Nb2MoGa2 in P4/mbm, (100) facet, film 10.1 angstroms in thickness | PBEsol+DMFT | max. long-lived d moment (PM state) 0.142 μ_B | highest instantaneous on-site magnetic moment of the d electrons 1.795 μ_B | quasiparticle mass enhancement 1.114
YFe4Si2 in P42/mnm, (100) facet, film 7.0 angstroms in thickness | PBEsol+DMFT | max. long-lived d moment (PM state) 1.564 μ_B | highest instantaneous on-site magnetic moment of the d electrons 2.237 μ_B | quasiparticle mass enhancement 2.570
Li2MgRuO4 in P2/m | PBEsol+DMFT | max. long-lived d moment (PM state) 1.683 μ_B | highest instantaneous on-site magnetic moment of the d electrons 2.036 μ_B
delafossite PdCoO2 in R-3m | PBEsol+DMFT | max. long-lived d moment (PM state) 0.094 μ_B | highest instantaneous on-site magnetic moment of the d electrons 1.032 μ_B
TlMo2O2Cl7 in P-1, Sc-for-Mo substitution (5-fold site), 1 in every 8 substituted | PBEsol+DMFT | max. long-lived d moment (PM state) 0.896 μ_B | highest instantaneous on-site magnetic moment of the d electrons 1.735 μ_B
CuAl2-type iron digermanide, Rh-for-Ge substitution, 1 in every 16 substituted | PBEsol+DMFT | max. long-lived d moment (PM state) 1.000 μ_B | highest instantaneous on-site magnetic moment of the d electrons 1.948 μ_B
CoPt3Se8 in R-3m | PBEsol+DMFT | max. long-lived d moment (PM state) 0.073 μ_B | highest instantaneous on-site magnetic moment of the d electrons 1.322 μ_B
Ti2MoMn3 in P4/mmm, (110) facet, film 6.2 angstroms in thickness | PBEsol+DMFT | max. long-lived d moment (PM state) 1.568 μ_B | highest instantaneous on-site magnetic moment of the d electrons 2.462 μ_B | quasiparticle mass enhancement 2.004